Simulation summary

MACE-MPA-0 (machine-learned potential) gives intermetallic W2CrMo in #123 a formation energy of 0.05 eV atom⁻¹.
DFT (r2SCAN) predicts that Pt5CuP (platinum copper phosphide) in #123 (under biaxial strain of -0.75% in the (001) plane) has a perpendicular strain ε⊥ along the (001) normal of 0.846 %.